r2SCAN on HSE06 geometries run on alpha-quartz silicon(IV) oxide (P3₂21), aluminum–arsenic complex (AlSi–AsSi), charge +1, spin 1/2, about C1 symmetry, nucleus: O with 2 Si at 1.60 to 1.63 Å, 2.62 Å from the atom with the most spin (remark: HSE06, which gave the structure, may spread the hole too far) finished: quadrupole coupling eQVzz/h of ¹⁷O = -4.75 MHz, net spin on the atom (in its Voronoi cell) = 0.028 electrons
r2SCAN on HSE06 geometries run on monoclinic gallium sesquioxide, nitrogen–vacancy complex (NO–VGa), charge -1, spin 1/2, on the Ga site with 4 O at a mean 1.84 Å and the O site with 3 Ga at a mean 1.87 Å, about C1 symmetry, nucleus: O with 3 Ga at 1.89 to 1.94 Å, 2.62 Å from the atom with the most spin (remark: this charge is never the stable one) finished: quadrupole coupling eQVzz/h of ¹⁷O = 2.97 MHz, net spin on the atom (in its Voronoi cell) = 0.027 electrons